Formula  Symmetry  Theory  Atomic volume [Å3/atom]
tetragonal YCuOTe  P4/nmm, #129  PET-OMat-S (machine-learned potential)  18.9